Computed values

At the HSE06 level, the (11-20) surface of MgPbSSe [P-6m2] (10.0 Å film) shows an E_surf of 0.39 J m⁻².
At the SG4 level, the (11-20) surface of Pb2CdSnSe4 [R3m] (6.3 Å film) (remark: doubtful: it includes the strain energy of another functional's geometry) shows an E_surf of 0.45 J m⁻².
At the r2SCAN+SOC level, the (101) surface of CuSn4 [P4/nbm] (6.4 Å film) shows an E_surf of 0.41 J m⁻².
According to r2SCAN+D4, the (100) facet of As2Ga5P3 [Imm2, No. 44] (7.8 Å thick film) (remark: doubtful: it includes the strain energy of another functional's geometry) has an E_surf of 0.95 J m⁻².
According to PBEsol, the (110) surface of VMo [Fd-3m] (8.6 Å film) has an E_surf of 2.99 J m⁻².
According to HSEsol, the (110) surface of TiV2Mo [Fm-3m] (8.6 Å film) (remark: doubtful: it includes the strain energy of another functional's geometry) has an E_surf of 2.56 J m⁻².
According to r2SCAN+D4, the (100) facet of OZn [Pbca, No. 61] (8.2 Å thick film) has an E_surf of 0.85 J m⁻².
According to LDA, the (001) surface of Y2OS2 [P21/c] (10.1 Å film) (remark: doubtful: it includes the strain energy of another functional's geometry) has an E_surf of 1.06 J m⁻².
According to HSE06, the (110) facet of CoMnRhZn [F-43m, No. 216] (8.2 Å thick film) (remark: doubtful: it includes the strain energy of another functional's geometry) has an E_surf of 1.33 J m⁻².
At the EAM (force field) level, the (100) facet of MoNi8 [I4/mmm, No. 139] (7.4 Å thick film) shows an E_surf of 1.95 J m⁻².
According to r2SCAN+SOC, the (001) facet of O3PdRa2 [Immm, No. 71] (6.7 Å thick film) (remark: doubtful: it includes the strain energy of another functional's geometry) has an E_surf of 0.43 J m⁻².
According to N12, the (101) surface of PtAu5Ag4 [P4/mmm] (11.3 Å film) (remark: doubtful: it includes the strain energy of another functional's geometry) has an E_surf of 1.15 J m⁻².
At the r2SCAN+D3(BJ)-ATM level, the (100) facet of O4SnZr [I-4m2, No. 119] (5.9 Å thick film) shows an E_surf of 1.17 J m⁻².
According to r²SCAN, the (100) facet of FO3ScSr2 [P4/nmm, No. 129] (8.0 Å thick film) has an E_surf of 0.84 J m⁻².
At the HSE06 level, the (001) facet of AlTa2 [I41/amd, No. 141] (12.9 Å thick film) (remark: doubtful: it includes the strain energy of another functional's geometry) shows an E_surf of 2.28 J m⁻².
According to r²SCAN, the (100) facet of Al8Rh [I4/mmm, No. 139] (4.2 Å thick film) has an E_surf of 1.17 J m⁻².